With r2SCAN meta-GGA, we obtain for chromium aluminum carbide [R-3m] an energy of formation of -0.08 eV/atom.
With r2SCAN meta-GGA, we obtain for Be4Te3Se [P-4m2] an energy of formation of -0.56 eV/atom.
Calculations on AgNb2F12 [P-1] with r²SCAN+rVV10 yield an energy of formation of -2.96 eV/atom.
Calculations on BaYSi4N7 [P6_3mc] with r2SCAN meta-GGA yield an energy of formation of -1.47 eV/atom.
With r2SCAN meta-GGA, we obtain for disodium cyanamide [C2/m] an energy of formation of -0.58 eV/atom.
Calculations on Ba3NbAs3O [Pnma] with r²SCAN+rVV10 yield an energy of formation of -1.69 eV/atom.
With r²SCAN+rVV10, we obtain for ZnInGeAs3 [Cm] an energy of formation of -0.24 eV/atom.
Calculations on Hf2C [Fd-3m] with r2SCAN meta-GGA yield an energy of formation of -0.77 eV/atom.
Calculations on MgHfO3 [R3c] with r2SCAN meta-GGA yield an energy of formation of -3.44 eV/atom.
Calculations on Ca3Pd4Ge4 [Immm] with r2SCAN meta-GGA yield an energy of formation of -0.78 eV/atom.
With r2SCAN meta-GGA, we obtain for CaAl2SiO6 [Cc] an energy of formation of -3.25 eV/atom. When CaAl2SiO6 (pyroxene, C2/c) is measured, the formation enthalpy is -3293.2 kJ/mol (298 K).
Calculations on Ba2CuO4 [I4/mmm] with r2SCAN meta-GGA yield an energy of formation of -1.93 eV/atom.
Calculations on RbY(SeO3)Cl2 [P-1] with r2SCAN meta-GGA yield an energy of formation of -2.23 eV/atom.
Calculations on CaPdP2O7 [Imma] with r2SCAN meta-GGA yield an energy of formation of -2.35 eV/atom.
With r²SCAN+rVV10, we obtain for Hg2CdSe3 [Cc] an energy of formation of -0.39 eV/atom.
Calculations on CdPdF6 [R-3] with r2SCAN meta-GGA yield an energy of formation of -1.87 eV/atom.
Calculations on ZnIn2SeS3 [P1] with r²SCAN+rVV10 yield an energy of formation of -0.79 eV/atom.
With r²SCAN+rVV10, we obtain for Sr4OBr6 [P6_3mc] an energy of formation of -2.60 eV/atom.
Calculations on La3WO7 [P2_1/m] with r²SCAN+U yield an energy of formation of -3.37 eV/atom.
Calculations on Mo2Si4O7(PO4)4 [P-1] with r²SCAN+U yield an energy of formation of -2.59 eV/atom.
Calculations on SbP2O6F [C2/c] with r2SCAN meta-GGA yield an energy of formation of -2.13 eV/atom.
Calculations on MgCrVO4 [Imma] with r²SCAN+U yield an energy of formation of -2.65 eV/atom.
Calculations on Sc4ZrN4 [I4/m] with r2SCAN meta-GGA yield an energy of formation of -1.89 eV/atom.
With r2SCAN meta-GGA, we obtain for CuInZrS3 [Cmcm] an energy of formation of -1.11 eV/atom.
Calculations on Ca3Sn2O7 [Cmcm] with r2SCAN meta-GGA yield an energy of formation of -2.58 eV/atom.
With r2SCAN meta-GGA, we obtain for SrCaZnP2 [Cmc2_1] an energy of formation of -1.17 eV/atom.
With r2SCAN meta-GGA, we obtain for alpha-terbium(III) sulfide an energy of formation of -2.40 eV/atom.
Calculations on MnVF5 [C2/c] with r²SCAN+U yield an energy of formation of -3.08 eV/atom.
Calculations on BaSrAs6 [Cm] with r²SCAN+rVV10 yield an energy of formation of -0.76 eV/atom.
Calculations on CsSn [P-43n] with r2SCAN meta-GGA yield an energy of formation of -0.42 eV/atom.
Calculations on TaI2Cl2 [Immm] with r²SCAN+rVV10 yield an energy of formation of -1.11 eV/atom.
Calculations on KGdGeS4 [P2_1] with r²SCAN+rVV10 yield an energy of formation of -1.46 eV/atom.